According to r²SCAN ΔSCF on r²SCAN+rVV10 geometries, an N atom (bonded to H, N and C, and to Cu of the surface) of intact adsorbed tBuNHNH2 on bare Cu(111) (coverage 1.14 per nm²) (remark: not checked against measurements) has a core-level N 1s binding-energy shift (relative to N bonded to H, N and C in gaseous tBuNHNH2, after adding the adsorbate-free surface's work function) of 0.28 eV, an initial-state part of the N 1s shift (relative to N bonded to H, N and C in gaseous tBuNHNH2, after adding the adsorbate-free surface's work function) of 3.10 eV and a final-state (screening) part of the N 1s shift (relative to N bonded to H, N and C in gaseous tBuNHNH2, after adding the adsorbate-free surface's work function) of -2.82 eV.
At the HSE06-D3(BJ)//r²SCAN+rVV10 level, the etch step (*N)2(*NH)Hf(NH2) + HCl(g) → (*N)2(*NH)HfCl + NH3(g) (HCl replacing NH2; Hf in place of the reacting Si atom; the site also has a dative bond to *NH) on NH2/NH-terminated β-Si3N4(0001) (6.0 NH2/nm², 6.0 NH/nm²) (in-plane cell area of 1.50 nm²) (remark: the saddle covers only a later part of the step; the saddle may be that of another motion) shows a computed transition-state bandgap of the thin slab with surface states of 4.35 eV.
According to HSE, a normal As–As bond plus one extra F atom near the interface of Al2O3 with As-terminated GaAs(001) (1.0 Å deep in GaAs, interface 1, top As-terminated GaAs(001)/Al2O3 interface) (remark: one site in one model) has a net spin magnetic moment in charge state +1 of 0.00 μ_B, a d_min of the F atom (bond to Al, q = +1) of 1.875 Å and an IAO partial charge on F (charge state +1) of -0.47 e.
At the RPBE//rev-vdW-DF2 level, BOC(CH3)(CHC(CH3)(O)) adsorbed on Ir(100) (remark: the same calculation in rev-vdW-DF2 missed its lab check) shows a formation energy relative to BH3(g), H2O(g), CH4(g) and H2(g) of 3.73 eV.